Compound & System & Functional & Remark & Net spin on the atom (in its Voronoi cell) [electrons] \\
\hline
baddeleyite-type hafnium oxide & Si substitutional on Hf neighboring a W substitutional on Hf, charge -1, spin 1/2, about C1 symmetry, nucleus: W with 7 O at 2.04 to 2.18 Å, part of the defect and with the most spin & DD-PBE0 on HSE06 geometries & may be spin-contaminated & 1.491 \\
4H-silicon carbide & Al substitutional on Si neighboring a F interstitial defect, 4H polytype, charge -1, spin 1/2, on the hexagonal site of Si, about C1 symmetry, nucleus: Si with 4 C at 1.83 to 1.89 Å, 1.83 Å from the atom with the most spin, mean of 2 alike & r2SCAN on HSE06 geometries & this charge is never the stable one & 0.008 \\